{"formula": "reaction Si(GeH3)(OH)2-H + F⁻ (Si-H cleavage, aqueous, SiGe cluster model)", "case": "3 further explicit waters, etchant at 1 mol/L, associative path", "xc": "ωB97M-V/C-PCM//B3LYP-D4", "remark": "this method missed its lab check", "largest free energy barrier at 25 °C measured from the reactants or any preceding minimum [kJ/mol]": 58.5, "log10 of the Eyring rate constant per bond (s⁻¹) at 25 °C and 1 M etchant": 2.5}
{"formula": "aqueous oxidation of the Si-Si bond of Si(GeH3)(SiH3)(OH)-SiH3 (a cluster model of SiGe) by HO2⁻", "case": "3 further explicit waters, etchant at 1 mol/L, multistep oxidation", "xc": "LC-ωPBE-D3(BJ)/SMD//B3LYP-D4", "remark": "this method missed its lab check", "largest free energy barrier at 25 °C measured from the reactants or any preceding minimum [kJ/mol]": 54.2, "log10 of the Eyring rate constant per bond (s⁻¹) at 25 °C and 1 M etchant": 3.3}
{"formula": "Si-O bond scission in Si(OH)3-OSn(OH)3 (Sn silicate cluster model) by aqueous F⁻", "case": "3 further explicit waters, etchant at 1 mol/L, associative path", "xc": "ωB97M-V/SMD//B3LYP-D4", "remark": "this method missed its lab check; the metal has fewer neighbors than in many solids, so may react far more easily than its film; the metal may hold too few waters; forms with a further bridge, which can be much lower, were left out", "largest free energy barrier at 25 °C measured from the reactants or any preceding minimum [kJ/mol]": 61.1, "log10 of the Eyring rate constant per bond (s⁻¹) at 25 °C and 1 M etchant": 2.1}
{"formula": "Ge–Si bond cleavage in GeH(SiH3)F-SiH3 (a cluster model of SiGe) by HF in aqueous solution", "case": "3 further explicit waters, etchant at 1 mol/L, associative path", "xc": "PBE0-D3(BJ)/SMD//B3LYP-D4", "remark": "this method missed its lab check; ωB97M-V's barriers for Ge and SiGe are far above those from measured etch rates", "largest free energy barrier at 25 °C measured from the reactants or any preceding minimum [kJ/mol]": 154.2, "log10 of the Eyring rate constant per bond (s⁻¹) at 25 °C and 1 M etchant": -14.2}
{"formula": "the aqueous cleavage of the Si-O bond of Si(OSiH3)2(OH)-OH (a cluster model of SiO2) by H3PO4", "case": "3 further explicit waters, etchant at 1 mol/L, associative path", "xc": "r²SCAN-D4/SMD//B3LYP-D4", "remark": "this method missed its lab check", "largest free energy barrier at 25 °C measured from the reactants or any preceding minimum [kJ/mol]": 60.7, "log10 of the Eyring rate constant per bond (s⁻¹) at 25 °C and 1 M etchant": 2.2}
{"formula": "Si-N hydrolysis in Si(NH2)2F-NHSiH3 (SiN cluster model, aqueous, ethylenediamine-assisted)", "case": "3 further explicit waters, etchant at 1 mol/L, associative path", "xc": "LC-ωPBE-D3(BJ)/SMD//B3LYP-D4", "remark": "this method missed its lab check; probably overstates the barrier, as another protonated group would leave first; ωB97M-V's Si-N barriers are far below those from measured etch rates", "activation free energy at 25 °C (largest rise from the reactants or any earlier minimum, on or off the pathway) [kJ/mol]": 51.4, "log10 of the Eyring rate constant per bond (s⁻¹) at 25 °C and 1 M etchant": 3.8}
{"formula": "cleavage of the Si–Si bond in the Si cluster model SiH2(OH)-Si(SiH3)3 by aqueous HF2⁻", "case": "3 further explicit waters, etchant at 1 mol/L, associative path", "xc": "r²SCAN-D4/SMD//B3LYP-D4", "remark": "this method missed its lab check", "largest free energy barrier at 25 °C measured from the reactants or any preceding minimum [kJ/mol]": 42.8, "log10 of the Eyring rate constant per bond (s⁻¹) at 25 °C and 1 M etchant": 5.3}
{"formula": "H3O⁺-assisted hydrolytic Si–C bond rupture in aqueous medium (Si(OH)F2-CH2SiH3 cluster for SiC or SiCO)", "case": "3 further explicit waters, etchant at 1 mol/L, associative path", "xc": "r²SCAN-D4/SMD//B3LYP-D4", "remark": "this method missed its lab check; probably too high, as the hydronium must stay beside the bond", "largest free energy barrier at 25 °C measured from the reactants or any preceding minimum [kJ/mol]": 169.9, "log10 of the Eyring rate constant per bond (s⁻¹) at 25 °C and 1 M etchant": -17.0}
{"formula": "Si–C cleavage reaction Si(OH)3–CH3 + 2 HF in water (cluster model of low-k OSG)", "case": "3 further explicit waters, etchant at 1 mol/L, its parts already together, an alternative to the lowest path found, dissociative path", "xc": "r²SCAN-D4/SMD//B3LYP-D4", "remark": "this method missed its lab check; rough, as a constrained structure stands in for a saddle", "largest free energy barrier at 25 °C measured from the reactants or any preceding minimum [kJ/mol]": 156.2}
{"formula": "Ge-H oxidation of Ge(GeH3)2F-H (Ge cluster model) by H2O2(aq)", "case": "3 further explicit waters, etchant at 1 mol/L, an alternative to the lowest path found, one-step oxidation", "xc": "ωB97M-V/SMD//B3LYP-D4", "remark": "this method missed its lab check; probably too high, as this functional overestimates saddles with a long O-O bond; ωB97M-V's barriers for Ge and SiGe are far above those from measured etch rates", "largest free energy barrier at 25 °C measured from the reactants or any preceding minimum [kJ/mol]": 163.7}
{"formula": "Si–O bond cleavage in SiF3-OSi(OH)F2 (a cluster model of SiO2) by OH⁻ in aqueous solution", "case": "3 further explicit waters, etchant at 1 mol/L, an alternative to the lowest path found, associative path", "xc": "ωB97M-V/SMD//B3LYP-D4", "remark": "this method missed its lab check; rough, as a constrained structure stands in for a saddle", "largest free energy barrier at 25 °C measured from the reactants or any preceding minimum [kJ/mol]": 64.8}
{"formula": "Si-Si scission by F⁻(aq) (Si model cluster: SiH2(SiH3)-SiH3)", "case": "3 further explicit waters, etchant at 1 mol/L, associative path", "xc": "ωB97M-V/SMD//B3LYP-D4", "remark": "this method missed its lab check; rough, as its top isn't a saddle", "largest free energy barrier at 25 °C measured from the reactants or any preceding minimum [kJ/mol]": 98.0, "log10 of the Eyring rate constant per bond (s⁻¹) at 25 °C and 1 M etchant": -4.4, "log10 of the dilute-limit bimolecular TST rate constant per bond in M⁻¹ s⁻¹ at 25 °C": -4.4}
{"formula": "aqueous cleavage of the Si-O bond of Si(OH)3-OSO2OH (a cluster model of SiO2 in sulfuric acid) by water (helped by H3PO4)", "case": "3 further explicit waters, etchant at 1 mol/L, associative path", "xc": "ωB97M-V/C-PCM//B3LYP-D4", "remark": "this method missed its lab check", "largest free energy barrier at 25 °C measured from the reactants or any preceding minimum [kJ/mol]": 43.9, "log10 of the Eyring rate constant per bond (s⁻¹) at 25 °C and 1 M etchant": 5.1}
{"formula": "aqueous-phase reaction of H2O with Ge(GeH3)2(OH)-GeH3 (Ge cluster model) that breaks the Ge-Ge bond", "case": "3 further explicit waters, in pure water, direct path with no adduct", "xc": "LC-ωPBE-D3(BJ)/SMD//B3LYP-D4", "remark": "this method missed its lab check; rough, as its top isn't a saddle; ωB97M-V's barriers for Ge and SiGe are far above those from measured etch rates", "largest free energy barrier at 25 °C measured from the reactants or any preceding minimum [kJ/mol]": 160.1, "log10 k (Eyring, per bond, k in s⁻¹, 25 °C, pure water)": -15.2}
{"formula": "the aqueous cleavage of the Si-H bond of Si(OSiH3)2(SiH3)-H (a cluster model of silicon's native oxide) by F⁻", "case": "3 further explicit waters, etchant at 1 mol/L, associative path", "xc": "ωB97M-V/C-PCM//B3LYP-D4", "remark": "this method missed its lab check", "largest free energy barrier at 25 °C measured from the reactants or any preceding minimum [kJ/mol]": 73.3, "log10 of the Eyring rate constant per bond (s⁻¹) at 25 °C and 1 M etchant": -0.1}
{"formula": "neutral aqueous hydrolysis of Sn(OH)3–OSn(OH)3 (a cluster mimicking SnO2) at the Sn–O bond", "case": "no further explicit waters, etchant at 1 mol/L, hydrolysis", "xc": "ωB97M-V/C-PCM//B3LYP-D4", "remark": "this method missed its lab check; the metal has fewer neighbors than in many solids, so may react far more easily than its film; the metal may hold too few waters; ωB97M-V's barriers on metals are below measured ones; forms with a further bridge, which can be much lower, were left out", "largest free energy barrier at 25 °C measured from the reactants or any preceding minimum [kJ/mol]": 45.9, "log10 k (Eyring, per bond, k in s⁻¹, 25 °C, pure water)": 4.8}
{"formula": "aqueous cleavage of the Si-H bond of Si(AsH2)(SiH3)(OH)-H (a cluster model of silicon with arsenic) by water", "case": "3 further explicit waters, in pure water, an alternative to the lowest path found, associative path", "xc": "r²SCAN-D4/SMD//B3LYP-D4", "remark": "this method missed its lab check", "largest free energy barrier at 25 °C measured from the reactants or any preceding minimum [kJ/mol]": 92.8}
{"formula": "aqueous cleavage of the Si-C bond of SiF-CH2 at a corner of the cage Si4(CH2)6, whose other corners bear H (a cluster model of SiC) by HF", "case": "3 further explicit waters, etchant at 1 mol/L, associative path", "xc": "LC-ωPBE-D3(BJ)/SMD//B3LYP-D4", "remark": "this method missed its lab check", "largest free energy barrier at 25 °C measured from the reactants or any preceding minimum [kJ/mol]": 185.7, "log10 of the Eyring rate constant per bond (s⁻¹) at 25 °C and 1 M etchant": -19.7}
{"formula": "the aqueous cleavage of the Ge-H bond of GeH(GeH3)2-H (a cluster model of germanium) by H2F3⁻", "case": "3 further explicit waters, etchant at 1 mol/L, direct path with no adduct", "xc": "r²SCAN-D4/SMD//B3LYP-D4", "remark": "this method missed its lab check; ωB97M-V's barriers for Ge and SiGe are far above those from measured etch rates", "largest free energy barrier at 25 °C measured from the reactants or any preceding minimum [kJ/mol]": 122.4, "log10 of the Eyring rate constant per bond (s⁻¹) at 25 °C and 1 M etchant": -8.6}
{"formula": "the aqueous cleavage of the Si-O bond of Si(OH)3-OGa(OH)2(H2O) (a cluster model of a silicate of Ga) by OH⁻", "case": "3 further explicit waters, etchant at 1 mol/L, an alternative to the lowest path found, associative path", "xc": "r²SCAN-D4/SMD//B3LYP-D4", "remark": "this method missed its lab check; the metal has fewer neighbors than in many solids, so may react far more easily than its film; the metal may hold too few waters; forms with a further bridge, which can be much lower, were left out", "largest free energy barrier at 25 °C measured from the reactants or any preceding minimum [kJ/mol]": 93.3}
{"formula": "aqueous cleavage of the Si-N bond of Si(OSi(OH)3)(OH)2-NHSiH3 (a cluster model of nitride with silica on it) by HF with H3O⁺", "case": "3 further explicit waters, etchant at 1 mol/L, its parts already together, associative path", "xc": "r²SCAN-D4/SMD//B3LYP-D4", "remark": "this method missed its lab check; ωB97M-V's Si-N barriers are far below those from measured etch rates", "largest free energy barrier at 25 °C measured from the reactants or any preceding minimum [kJ/mol]": 22.8, "decadic logarithm of the Eyring–Polanyi rate per bond in s⁻¹ at 25 °C with the pre-formed etchant complex at 1 mol dm⁻³": 8.8}
{"formula": "aqueous cleavage of the Si-O bond of Si(CH3)-O at a corner of the cage Si4O6, whose other corners bear H (a cluster model of a low-k organosilicate) by acid hydrolysis with H3O⁺", "case": "3 further explicit waters, etchant at 1 mol/L, an alternative to the lowest path found, associative path", "xc": "LC-ωPBE-D3(BJ)/SMD//B3LYP-D4", "remark": "this method missed its lab check; probably too high, as the hydronium must stay beside the bond", "largest free energy barrier at 25 °C measured from the reactants or any preceding minimum [kJ/mol]": 86.1}
{"formula": "aqueous reaction between the NH2O⁻ anion and Si(OH)3-CH2SiH3 (a cluster analogue of SiC or SiCO) that breaks the Si–C linkage", "case": "3 further explicit waters, etchant at 1 mol/L, associative path", "xc": "LC-ωPBE-D3(BJ)/SMD//B3LYP-D4", "remark": "this method missed its lab check; B3LYP-D4 and ωB97M-V disagree, so the saddle may be misplaced", "largest free energy barrier at 25 °C measured from the reactants or any preceding minimum [kJ/mol]": 140.9, "log10 of the Eyring rate constant per bond (s⁻¹) at 25 °C and 1 M etchant": -11.9}
{"formula": "HO2⁻-induced Si–O scission in SiF3-OSiH3 (a cluster mimicking SiO2) in aqueous medium via a pathway that preserves the reagent's O–O bond", "case": "3 further explicit waters, etchant at 1 mol/L, associative path", "xc": "DLPNO-CCSD(T)/CBS//B3LYP-D4 plus ωB97M-V/SMD solvation", "remark": "this method missed its lab check", "activation free energy at 25 °C (largest rise from the reactants or any earlier minimum, on or off the pathway) [kJ/mol]": 74.0, "log10 of the Eyring rate constant per bond (s⁻¹) at 25 °C and 1 M etchant": -0.2}